DFT results

The (110) surface plane of Mn1 Rh3 Ti4 (space group P4/mmm) (film thickness 6.3 Å) was studied in PBEsol, where its surface energy equals 2.38 J/m2.
The (100) surface plane of Po3 Ra1 (space group P4/mbm) (film thickness 8.2 Å) was studied in PBEsol, where its surface energy equals 0.26 J/m2.
The (100) surface plane of C1 N2 Nb1 Ti2 (space group I4mm) (film thickness 6.1 Å) was studied in PBEsol, where its surface energy equals 3.12 J/m2.
Within PBEsol, the (001) surface plane of Nb4 S2 Se2 Ta1 (space group C2/m) (film thickness 20.8 Å) is found to have a surface energy of 0.91 J/m2.
The (11-20) surface plane of Al2 Co1 Cu1 Ni1 (space group P3m1) (film thickness 3.9 Å) was studied in vdW-DF2, where its surface energy equals 1.30 J/m2.
The (100) surface plane of orthorhombic perovskite SrNbO₃ (film thickness 8.5 Å) was studied in PBEsol, where its surface energy equals 1.40 J/m2.
The (11-20) surface plane of Ir1 Ru1 (space group P-6m2) (film thickness 4.1 Å) was studied in r2SCAN+SOC (remark: doubtful: it includes the strain energy of another functional's geometry), where its surface energy equals 3.24 J/m2.
Within r2SCAN+SOC, the (010) surface of HgIn2PbCl4 (space group C2/m) (8.7 Å film) (remark: doubtful: it includes the strain energy of another functional's geometry) is found to have a surface energy of 0.16 J/m2.
Within PET-MAD-S 1.6 (machine-learned potential), the (110) surface of ScRh4 (space group I4/m) (12.9 Å film) is found to have a surface energy of 2.65 J/m2.
The (10-10) surface of Sc4RhPd2Ag (space group R-3m) (5.3 Å film) was studied in r2SCAN+D3(BJ) (remark: doubtful: it includes the strain energy of another functional's geometry), where its surface energy equals 1.74 J/m2.
The (100) surface of WRh8 (space group I4/mmm) (8.1 Å film) was studied in PET-OMAD-S (machine-learned potential), where its surface energy equals 2.68 J/m2.
The (10-11) surface plane of Bi3 Mn2 (space group R-3c) (film thickness 8.5 Å) was studied in HSE06 (remark: doubtful: it includes the strain energy of another functional's geometry), where its surface energy equals 0.40 J/m2.